Simulation summary

| Crystal | Symmetry | Case | Functional | Remark | Result |
|---|---|---|---|---|---|
| Cu(HSeO3)2 | P2_1/c, No. 14 | - | r2SCAN+rVV10 | without LO-TO splitting | maximum zone-center phonon frequency (no LO-TO splitting) 3009 cm-1 |
| Ba2InAsS5 | Cmc21 | - | r2SCAN+SOC | - | intrinsic conductivity normalised by the relaxation time τ at 900 K 0.00095 ×10¹⁸ per Ω m s |
| CdBeTe2 | Pna2_1, No. 33 | absolute temperature 600 K | r2SCAN+rVV10 | - | phonon thermal conductivity 2.6 W/(m K); isotopically pure lattice thermal conductivity 2.6 W/(m K); phonon thermal conductivity for a grain size of 100 nm 1.4 W/(m K); lattice contribution to the thermal diffusivity 1.8 mm²/s; CV 1.45 MJ/(m³ K); heat-capacity-weighted anharmonic linewidth-to-frequency ratio in percent 2.2 |
| Bi14MoO24 | P1 | - | r2SCAN meta-GGA | signs depend on the cell's orientation | second-order non-linear optical coefficient d33 -2.01 pm/V; second-order non-linear optical coefficient d32 0.83 pm/V; second-order non-linear optical coefficient d16 -0.74 pm/V; second-order non-linear optical coefficient d12 0.72 pm/V; second-order non-linear optical coefficient d31 0.69 pm/V; second-order non-linear optical coefficient d22 0.53 pm/V |